Computed values

FeMnPtPd2Ni3 (space group Pm, no. 6), under 6 GPa / GGA-PBEsol / longest Fe bond length in the first coordination shell: 2.690 Å / ΔV/V0: -2.658 %
Fe2Pd3Pt2Ni (space group Amm2, no. 38), [010] axis strained uniaxially by -1.5% / GGA-PBEsol / longest Fe bond length in the first coordination shell: 2.773 Å / mean transverse strain ε_trans: 0.483 %
Fe2Pt (space group C2/m, no. 12), under 6 GPa / GGA-PBEsol / longest Fe bond length in the first coordination shell: 3.015 Å / ΔV/V0: -2.587 %
MnFeCo3Ni3 (space group Cccm) / r²SCAN / longest Fe bond length in the first coordination shell: 2.517 Å
Hf5Fe (space group C2/m, no. 12), [001] axis strained uniaxially by +0.5% / r²SCAN / longest Fe bond length in the first coordination shell: 2.552 Å
FePtNi14 (space group Amm2, no. 38) / GGA-PBEsol / longest Fe bond length in the first coordination shell: 2.504 Å
FeGe2F6 (space group P-1), -3% biaxial strain in the (001) plane / r²SCAN+rVV10 / longest Fe bond length in the first coordination shell: 2.089 Å
Ti6Fe5Al (space group Immm, no. 71), under 4 GPa / r²SCAN / longest Fe bond length in the first coordination shell: 2.972 Å / ΔV/V0: -2.023 %
MnFe3Co2Ni2 (space group Amm2, no. 38), under 20 GPa / GGA-PBEsol / longest Fe bond length in the first coordination shell: 2.425 Å / ΔV/V0: -7.736 %
Fe2CoCuB4 (space group Imm2, no. 44), [100] axis strained uniaxially by -2.4% / GGA-PBEsol / longest Fe bond length in the first coordination shell: 2.147 Å / mean transverse strain ε_trans: 0.810 %
Hf2FeCo6 (space group C2/m, no. 12), +2% biaxial strain parallel to (010) / GGA-PBEsol / longest Fe bond length in the first coordination shell: 2.467 Å / out-of-plane strain normal to (010): -1.833 %
Y2FeC (space group Immm) / GGA-PBEsol / longest Fe bond length in the first coordination shell: 1.816 Å
FeSbSe (space group P21/c), +2.4% biaxial strain in the (001) plane / r²SCAN / longest Fe bond length in the first coordination shell: 2.811 Å / out-of-plane strain normal to (001): -0.903 %
Fe3CoPt2Ni2 (space group Pmmm, no. 47), [100] axis strained uniaxially by -0.75% / GGA-PBEsol / longest Fe bond length in the first coordination shell: 2.594 Å / mean transverse strain ε_trans: 0.283 %
β-BiFeO3 (space group Pnma) / r²SCAN (remark: not the ground state) / longest Fe bond length in the first coordination shell: 2.051 Å
FeIr2Co (space group Pmmn), -1% biaxial strain in the (001) plane / GGA-PBEsol / longest Fe bond length in the first coordination shell: 2.648 Å / out-of-plane strain normal to (001): 0.772 %
FePd4Ni4 (space group C2/m), -1% biaxial strain in the (100) plane / GGA-PBEsol / longest Fe bond length in the first coordination shell: 2.662 Å / out-of-plane strain normal to (100): 0.862 %
Fe2CoB2 (space group Immm, no. 71), under 15 GPa / GGA-PBEsol / longest Fe bond length in the first coordination shell: 2.682 Å / ΔV/V0: -4.818 %